First-principles data

| compound | space group | system | theory | remark | result |
|---|---|---|---|---|---|
| Cr₂Pd₃Pt₃ | Fmmm | spin-unpolarized | GGA-PBEsol | - | average DOS within approximately ±0.4 eV of the Fermi level 1.775 states/eV per atom; ΔE vs. ferromagnetic start 687.1 meV per Cr atom |
| Y₄Pt₄GaSn | P4/mnc | - | OFR2 | - | average DOS within approximately ±0.4 eV of the Fermi level 0.554 states/eV per atom |
| Ta6MoW4Co | Imm2 | - | HSE06 | - | average DOS within approximately ±0.4 eV of the Fermi level 0.472 states/eV per atom |
| FeNi9Cu2 | P4/mmm | +2.4% uniaxial strain along [001] | BLYP | - | average DOS within approximately ±0.4 eV of the Fermi level 1.147 states/eV per atom; spin polarisation near the Fermi level -54.95 %; maximum local spin moment 2.785 Bohr magnetons |
| Ba₂Nb₅O₉ | P4/mmm | (100) in-plane biaxial strain of +0.75% | BLYP | - | average DOS within approximately ±0.4 eV of the Fermi level 0.214 states/eV per atom |
| NiPd₇B₄ | Cm | under uniaxial strain of -1.6% in the [001] direction | r²SCAN | - | average DOS within approximately ±0.4 eV of the Fermi level 0.275 states/eV per atom; strain energy 2.069 meV atom⁻¹; axial stress under uniaxial loading (tensile positive) -3.450 GPa |
| Ta₄FeP | P4/mcc | (001) in-plane biaxial strain of +2.4% | r²SCAN | - | average DOS within approximately ±0.4 eV of the Fermi level 0.809 states/eV per atom; strain energy 23.11 meV atom⁻¹; direction-averaged in-plane stress σ_ip (positive for tension) 9.357 GPa |
| YLu2Sc3Pd6 | Immm | +1% uniaxial strain along [001], other dimensions held | BEEF-vdW | - | average DOS within approximately ±0.4 eV of the Fermi level 0.701 states/eV per atom |
| Co₅Al₆ | Immm | - | r2SCAN+rVV10 | - | average DOS within approximately ±0.4 eV of the Fermi level 0.393 states/eV per atom |
| U₂Co₃Si | P6₃/mmc | - | OFR2 | - | average DOS within approximately ±0.4 eV of the Fermi level 1.488 states/eV per atom; spin polarisation near the Fermi level 6.05 %; maximum local spin moment 0.234 Bohr magnetons |
| SrPd₄O₈ | R3̄m | - | LDA | doubtful: the average over energy may be far from the value at the Fermi level itself, and can even change the other way | average DOS within approximately ±0.4 eV of the Fermi level 0.788 states/eV per atom |
| KFeO3 | Pm-3m | spins up-up-down | r²SCAN | - | average DOS within approximately ±0.4 eV of the Fermi level 0.461 states/eV per atom; spin polarisation near the Fermi level -28.71 %; maximum local spin moment 2.841 Bohr magnetons; total energy with respect to the ferromagnetically initialised state 285.9 meV per Fe atom |
| Mg₄Zn₂STe₅ | P3m1 | cell parameters taken from Mg₄Sn₂STe₅ | TM | - | average DOS within approximately ±0.4 eV of the Fermi level 0.177 states/eV per atom |
| TiRh₄Zn₂Ge | P4/mmm | P4/mmm-ordered, unlike-pair fraction 100% | GGA-PBEsol | - | average DOS within approximately ±0.4 eV of the Fermi level 0.338 states/eV per atom |
| Sn₂Ti₂S₃Te₅ | P3m1 | - | HSE12s+SOC | - | average DOS within approximately ±0.4 eV of the Fermi level 0.364 states/eV per atom |
| Zr₇W₆O₃₀ | P3 | - | r2SCAN+rVV10 | - | average DOS within approximately ±0.4 eV of the Fermi level 0.197 states/eV per atom |
| Sr₃In₂O₄Te₂ | R3̄m | under 6 GPa | rVV10 | - | average DOS within approximately ±0.4 eV of the Fermi level 0.274 states/eV per atom |
| Ba2Ir3O8 | C2/m | +1.2% biaxial strain in the (001) plane | GGA-PBEsol | doubtful: the average over energy may be far from the value at the Fermi level itself, and can even change the other way | average DOS within approximately ±0.4 eV of the Fermi level 0.469 states/eV per atom |
| Ag4Co3IrTe8 | R-3m | -3% biaxial strain in the (0001) plane, other dimensions held | r²SCAN | - | average DOS within approximately ±0.4 eV of the Fermi level 0.364 states/eV per atom; strain energy 19.74 meV atom⁻¹; direction-averaged in-plane stress σ_ip (positive for tension) -4.228 GPa |
| MgCu₅O₆ | P4mm | under 3 GPa | vdW-DF | - | average DOS within approximately ±0.4 eV of the Fermi level 0.410 states/eV per atom |
| CuGaS₂ | F4̄3m | - | BEEF-vdW | - | average DOS within approximately ±0.4 eV of the Fermi level 0.253 states/eV per atom |
| Fe₅B₂Si | I4/mcm | - | GGA-PBEsol | - | average DOS within approximately ±0.4 eV of the Fermi level 0.902 states/eV per atom; spin polarisation near the Fermi level -40.45 %; maximum local spin moment 1.923 Bohr magnetons |
| FePt₂B | Pnma | cell parameters taken from FeCo₂B | SOGGA | - | average DOS within approximately ±0.4 eV of the Fermi level 0.724 states/eV per atom; spin polarisation near the Fermi level -16.38 %; maximum local spin moment 1.232 Bohr magnetons |
| Nb₂AsP | Cm | under uniaxial strain of -1.5% in the [001] direction | AM05 | - | average DOS within approximately ±0.4 eV of the Fermi level 0.288 states/eV per atom |
| PdSn3P4 | Pmm2 | - | r²SCAN | - | average DOS within approximately ±0.4 eV of the Fermi level 0.252 states/eV per atom; E − E(I4̄2m ordering) 55.23 meV atom⁻¹ |
| triclinic CuWO₄ | - | under uniaxial strain of +3% in the [001] direction | GGA-PBEsol | - | average DOS within approximately ±0.4 eV of the Fermi level 0.350 states/eV per atom; strain energy 1.821 meV atom⁻¹; axial stress under uniaxial loading (tensile positive) 2.011 GPa |
| Ta2MnPd9 | I4/mmm | I4/mmm order with 56% unlike pairs | HSE06 | - | average DOS within approximately ±0.4 eV of the Fermi level 0.288 states/eV per atom; spin polarisation near the Fermi level 15.26 %; maximum local spin moment 4.547 Bohr magnetons |
| Mn₃Zn₁₁ | Immm | - | GGA-PBEsol | - | average DOS within approximately ±0.4 eV of the Fermi level 0.507 states/eV per atom; spin polarisation near the Fermi level -29.31 %; maximum local spin moment 3.280 Bohr magnetons |
| VHf3S4Te4 | P3m1 | +1.2% shear strain between [11-20] and [0001] | r2SCAN+rVV10 | doubtful: the cells may differ in a second way, such as a distortion that only some of them made, so their differences needn't come from the stated change | average DOS within approximately ±0.4 eV of the Fermi level 0.309 states/eV per atom; spin polarisation near the Fermi level 34.64 %; maximum local spin moment 1.623 Bohr magnetons; strain energy -0.926 meV atom⁻¹ |
| Au₉CuNi₂ | Cmmm | cell parameters taken from Au₉CuAg₂ | r2SCAN+rVV10 | - | average DOS within approximately ±0.4 eV of the Fermi level 0.666 states/eV per atom |
| Hf₄Pt₄BiSb₃ | Fmm2 | - | HSE06+D3(BJ) | - | average DOS within approximately ±0.4 eV of the Fermi level 0.411 states/eV per atom |
| Ti4Ir2Si3Ge | Immm | - | r2SCAN+SOC | - | average DOS within approximately ±0.4 eV of the Fermi level 0.495 states/eV per atom |